Simulation summary

MgPb4Se3Te2 [Cm], +0.75% shear strain between [100] and [010] / GGA-PBE / mean distance to the nearest neighbour 2.933 Å / shortest distance from Te to its first shell of neighbours 3.021 Å / longest distance from Te to its first shell of neighbours 3.428 Å
hexagonal As₂Ni₆P [P6̄], +2.25% biaxial strain in the (0001) plane, other dimensions held / GGA-PBEsol / mean distance to the nearest neighbour 2.298 Å / shortest distance from Ni to its first shell of neighbours 2.233 Å / longest distance from Ni to its first shell of neighbours 2.930 Å
tetragonal GeS2 [I-42d], -1.5% biaxial strain in the (110) plane, other dimensions held / GGA-PBEsol / mean distance to the nearest neighbour 2.231 Å / shortest distance from S to its first shell of neighbours 2.231 Å / longest distance from S to its first shell of neighbours 2.232 Å
MoSSe, 2D form, +1% biaxial strain in its plane / GGA-PBE / mean distance to the nearest neighbour 2.466 Å / height between the outermost atoms 3.212 Å / shortest distance from S to its first shell of neighbours 2.428 Å / longest distance from S to its first shell of neighbours 2.428 Å
tetragonal Al₂CoCu [P4/mmm], +1.5% uniaxial strain along [100], other dimensions held / GGA-PBE / mean distance to the nearest neighbour 2.517 Å / shortest distance from Al to its first shell of neighbours 2.488 Å / longest distance from Al to its first shell of neighbours 3.186 Å
GeYInSe4 [I-4m2], on the lattice of GeBiInSe4 / GGA-PBEsol / mean distance to the nearest neighbour 2.775 Å / mean distance from the Y site to its 6 nearest neighbours 2.837 Å
tetragonal CaO₆SrTi₂ [I4̄2m], -3.6% biaxial strain in the (001) plane, other dimensions held / r²SCAN / mean distance to the nearest neighbour 2.017 Å / shortest distance from O to its first shell of neighbours 1.899 Å / longest distance from O to its first shell of neighbours 1.957 Å
monoclinic Cd₂MgO₄Zn [Pm], +1.6% biaxial strain in the (100) plane, other dimensions held / GGA-PBEsol / mean distance to the nearest neighbour 2.046 Å / shortest distance from Cd to its first shell of neighbours 2.205 Å / longest distance from Cd to its first shell of neighbours 2.261 Å
monoclinic P₄S₅ [P2₁/m], +1.8% shear strain between [100] and [010] / r2SCAN+D3(BJ) / mean distance to the nearest neighbour 2.107 Å / shortest distance from S to its first shell of neighbours 2.100 Å / longest distance from S to its first shell of neighbours 2.129 Å
tetragonal NbP [I4₁md], +1.6% biaxial strain in the (001) plane, other dimensions held / GGA-PBEsol / mean distance to the nearest neighbour 2.541 Å / shortest distance from P to its first shell of neighbours 2.541 Å / longest distance from P to its first shell of neighbours 2.556 Å
rhombohedral AlGa₂N₄Y [R3m], on the lattice of YScGa2N4 / GGA-PBEsol / mean distance to the nearest neighbour 2.192 Å / mean distance from the Al site to its 6 nearest neighbours 2.160 Å
Ba4SbNbS8 [C2/m], +2.4% uniaxial strain along [010] / GGA-PBE (remark: doubtful: the k-mesh, or the interpolation on it, may be too coarse) / mean distance to the nearest neighbour 2.686 Å / shortest distance from Ba to its first shell of neighbours 3.000 Å / longest distance from Ba to its first shell of neighbours 3.773 Å
tetragonal P₂SiZn [I4̄2d], on the lattice of ZnSiAs2 / GGA-PBEsol / mean distance to the nearest neighbour 2.374 Å / mean distance from the P site to its 4 nearest neighbours 2.405 Å
cubic O₆SnSr₂Ti [Fm3̄m], +3% uniaxial strain along [110], other dimensions held / GGA-PBEsol / mean distance to the nearest neighbour 2.138 Å / shortest distance from O to its first shell of neighbours 1.942 Å / longest distance from O to its first shell of neighbours 2.064 Å
Y2GaVO7 [Cm], -2.25% uniaxial strain along [010], other dimensions held / GGA-PBEsol / mean distance to the nearest neighbour 1.835 Å / shortest distance from V to its first shell of neighbours 1.677 Å / longest distance from V to its first shell of neighbours 1.732 Å
orthorhombic N₂TaTi [Imm2], on the lattice of TaVN2 / GGA-PBE / mean distance to the nearest neighbour 2.153 Å / mean distance from the Ti site to its 6 nearest neighbours 2.159 Å
orthorhombic BaCa₂Sb₂ [Cmc2₁], on the lattice of BaCa2As2 / GGA-PBEsol / mean distance to the nearest neighbour 3.032 Å / mean distance from the Sb site to its first shell of neighbours 3.116 Å
monoclinic Nb₂O₈TiV [Cm], +1.5% uniaxial strain along [001], other dimensions held / DFT-LDA / mean distance to the nearest neighbour 1.882 Å / shortest distance from Ti to its first shell of neighbours 1.764 Å / longest distance from Ti to its first shell of neighbours 2.328 Å
MgTa2O6 [P42/mnm], +3.6% uniaxial strain along [001], other dimensions held / GGA-PBEsol / mean distance to the nearest neighbour 2.010 Å / shortest distance from Ta to its first shell of neighbours 1.993 Å / longest distance from Ta to its first shell of neighbours 2.021 Å
monoclinic BaPd₄Sb₄Sr [C2/m], on the lattice of BaSrPd4As4 / GGA-PBE / mean distance to the nearest neighbour 2.710 Å / mean distance from the Sb site to its 5 nearest neighbours 2.621 Å
BiGeS₄Sb, 2D form / GGA-PBEsol / mean distance to the nearest neighbour 2.656 Å / height between the outermost atoms 9.877 Å / lattice constant a 3.851 Å / mean distance from the S site to its first shell of neighbours 2.778 Å
hexagonal Co₃P₂Sc [P6/mmm], +2.4% shear strain between [1-100] and [0001] / GGA-PBE / mean distance to the nearest neighbour 2.334 Å / shortest distance from Sc to its first shell of neighbours 2.893 Å / longest distance from Sc to its first shell of neighbours 3.429 Å
hexagonal MoNbSe₄ [P6̄m2], +1.5% biaxial strain in the (0001) plane, other dimensions held / rev-vdW-DF2 / mean distance to the nearest neighbour 2.584 Å / shortest distance from Nb to its first shell of neighbours 2.603 Å / longest distance from Nb to its first shell of neighbours 2.603 Å
monoclinic Hf₂N₄TiZr [Cm], +3% biaxial strain in the (010) plane, other dimensions held / GGA-PBEsol / mean distance to the nearest neighbour 2.236 Å / shortest distance from Hf to its first shell of neighbours 2.224 Å / longest distance from Hf to its first shell of neighbours 2.334 Å